crystal & symmetry & system & functional & remark & result \\
\hline
hafnium zirconate & Pc & hydrogen at an interstitial site next to a lanthanum atom occupying a hafnium lattice site ($\mathrm{H_{i}}$–$\mathrm{La_{Hf}}$), polar orthorhombic phase, alternating Hf/Zr (001) layers, charge state -1, S = 1/2, approximately C1 symmetry & r2SCAN on HSE06 geometries & this charge is never the stable one & total spin population on the H atoms 0.23 electrons; total spin population on the Hf atoms 0.06 electrons; total spin population on the La atoms 0.04 electrons; total spin population on the O atoms 0.27 electrons; total spin population on the Zr atoms 0.39 electrons \\
anatase titanium(IV) oxide & I4$_{1}$/amd & hydrogen at an interstitial site next to a magnesium atom occupying a titanium lattice site ($\mathrm{H_{i}}$–$\mathrm{Mg_{Ti}}$), q = 0, S = 1/2, approximate Cs symmetry & DD-PBE0 on HSE06 geometries & this charge is never the stable one & total spin population on the H atoms 0.00 electrons; total spin population on the Mg atoms 0.00 electrons; total spin population on the O atoms 1.06 electrons; total spin population on the Ti atoms -0.06 electrons \\
hafnium dioxide & Pca2$_{1}$ & hydrogen at an interstitial site next to an yttrium atom occupying a hafnium lattice site ($\mathrm{H_{i}}$–$\mathrm{Y_{Hf}}$), defect charge -1, electron spin 1/2, point symmetry ~C1 & HSE06 & this charge is never the stable one; the electron may be partly the host's own & total spin population on the H atoms 0.47 electrons; total spin population on the Hf atoms 0.09 electrons; total spin population on the O atoms 0.45 electrons; total spin population on the Y atoms 0.00 electrons \\